First-principles data

r2SCAN+D3(BJ) gives C12H8Br2AgN4 [P-1] a density of 2.378 g/cm³, a mean distance to the nearest neighbour of 1.288 Å, a lattice constant a of 7.114 Å, a lattice constant b of 7.183 Å, a lattice constant c of 8.046 Å and a mean distance from the Ag site to its 2 nearest neighbours of 2.194 Å.
r²SCAN gives NbO₁₂RuSr₈ [R-3, no. 148] a density of 5.420 g/cm³, a mean distance to the nearest neighbour of 2.233 Å, a lattice constant a of 9.822 Å, a lattice constant c of 11.96 Å and a mean distance from the Nb site to its 6 nearest neighbours of 2.013 Å.
r²SCAN gives In₄O₃ [I4/mmm, no. 139] a density of 7.333 g/cm³, a mean distance to the nearest neighbour of 2.401 Å, a lattice constant a of 4.953 Å, a lattice constant c of 9.365 Å and a mean distance from the In site to its first shell of neighbours of 2.453 Å.
r²SCAN gives Fe₂MnSi₃ [Cmmm, no. 65] a density of 5.254 g/cm³, a mean distance to the nearest neighbour of 2.401 Å, a lattice constant a of 4.794 Å, a lattice constant b of 8.408 Å, a lattice constant c of 3.934 Å and a mean distance from the Si site to its 6 nearest neighbours of 2.411 Å.
r²SCAN gives BeSe₂Te₂Zn₃ [Pmm2, no. 25] a density of 5.329 g/cm³, a mean distance to the nearest neighbour of 2.471 Å, a lattice constant a of 4.076 Å, a lattice constant b of 4.089 Å, a lattice constant c of 11.56 Å and a mean distance from the Zn site to its 4 nearest neighbours of 2.538 Å.
r²SCAN predicts that CoNi₉Sn₂ [P4/mmm, no. 123] has a density of 9.532 g/cm³, a mean distance to the nearest neighbour of 2.512 Å, a lattice constant a of 3.651 Å, a lattice constant c of 10.78 Å and a mean distance from the Sn site to its 12 nearest neighbours of 2.609 Å.
r²SCAN predicts that Hf₂KLaO₆ [P4/mmm, no. 123] has a density of 7.646 g/cm³, a mean distance to the nearest neighbour of 2.203 Å, a lattice constant a of 4.079 Å, a lattice constant c of 8.236 Å and a mean distance from the Hf site to its 6 nearest neighbours of 2.058 Å.
PBEsol predicts that Mn₄Sm₂Sn₄Y [Immm, no. 71] has a density of 7.552 g/cm³, a mean distance to the nearest neighbour of 2.769 Å, a lattice constant a of 4.590 Å, a lattice constant b of 7.050 Å, a lattice constant c of 14.74 Å and a mean distance from the Sm site to its 17 nearest neighbours of 3.443 Å.
r²SCAN predicts that CuV [P4/mmm, no. 123] has a density of 7.743 g/cm³ and a mean distance from the Cu site to its 12 nearest neighbours of 2.597 Å.
r²SCAN gives CSi₇ [P-4m2, no. 115] a density of 2.495 g/cm³, a mean distance to the nearest neighbour of 2.217 Å, a lattice constant a of 3.649 Å, a lattice constant c of 10.43 Å and a mean distance from the C site to its 4 nearest neighbours of 2.075 Å.
r²SCAN predicts that CoCuRu₂ [P4/mmm, no. 123] has a density of 10.76 g/cm³, a mean distance to the nearest neighbour of 2.567 Å, a lattice constant a of 2.612 Å, a lattice constant c of 7.346 Å and a mean distance from the Ru site to its 12 nearest neighbours of 2.607 Å.
r²SCAN gives Cu12InSn2 [I4/m] a density of 9.153 g/cm³, a mean distance to the nearest neighbour of 2.584 Å, a lattice constant a of 6.044 Å, a lattice constant c of 11.07 Å and a mean distance from the Cu site to its 12 nearest neighbours of 2.667 Å.
r²SCAN gives CGaOY [P6₃mc, no. 186] a density of 5.658 g/cm³, a mean distance to the nearest neighbour of 2.060 Å, a lattice constant a of 3.473 Å, a lattice constant c of 10.49 Å and a mean distance from the Ga site to its first shell of neighbours of 1.929 Å.
PBEsol predicts that ZrMnGaC [P-6m2] has a density of 7.003 g/cm³, a mean distance to the nearest neighbour of 2.249 Å, a lattice constant a of 3.114 Å, a lattice constant c of 12.87 Å and a mean distance from the Zr site to its 3 nearest neighbours of 2.261 Å.
r²SCAN predicts that AuCu₃Sn₆ [R-3m, no. 166] has a density of 8.498 g/cm³, a mean distance to the nearest neighbour of 2.723 Å, a lattice constant a of 4.400 Å, a lattice constant c of 38.45 Å and a mean distance from the Cu site to its 8 nearest neighbours of 2.757 Å.
PBEsol predicts that Rh5Ni3 [I-4m2] has a density of 11.47 g/cm³, a mean distance to the nearest neighbour of 2.587 Å, a lattice constant a of 3.676 Å, a lattice constant c of 14.80 Å and a mean distance from the Rh site to its 12 nearest neighbours of 2.607 Å.